DFT results

Crystal & Case & Method & Remark & ¹⁷O C_Q [MHz] \\
\hline
amorphous InGaZnO₄ (a-InGaZnO₄) & O atom (bonded to 2 Ga and 1 Zn; 2.62 Å from the defect) at an O vacancy (charge +2; the missing O was bonded to 1 In, 1 Ga and 2 Zn; nearest metals Zn at 1.9 Å, Ga at 2.4 Å, Zn at 2.5 Å, In at 2.6 Å and Ga at 3.4 Å) & LAK on r2SCAN geometries & such values missed their lab check; a learned potential made the glass; includes a lasting rearrangement of the glass & 3.82 \\